First-principles data

quartz (silica) (P3221, trigonal), substitutional nitrogen impurity at the oxygen site, charge -1, atom: Si with 1 N at 1.62 Å and 3 O at 1.65 to 1.66 Å, 1.6 Å from the defect by DFT (r2SCAN) => ground-state Bader charge of Si 3.17 e, Δq_Bader(Si) relative to the pristine bulk -0.06 e
p(2×2) asymmetric-dimer reconstruction of clean Si(100), surface Si atom (bonded to 3 Si, and to O of the adsorbate; 0.7 Å below the adsorbate-free surface's top heavy atom) beside intact adsorbed SOCl2, surface coverage 0.85 nm⁻² by r²SCAN on r²SCAN+rVV10 geometries (remark: at best metastable, as a reacted form is lower; a bond of the surface opens) => Bader charge on Si in the ground state 0.71 e, final-state Bader charge of Si, including the core-hole charge -0.40 e